Computed values

formula; symmetry; system; functional; remark; result
YScAl3N5; Cm; -; GGA-PBEsol; -; ΔHf -1.42 eV/atom
Ga3PAs2(010) surface; Imm2; 5.9 Å film; SCAN; doubtful: it includes the strain energy of another functional's geometry; surface formation energy 0.78 J/m²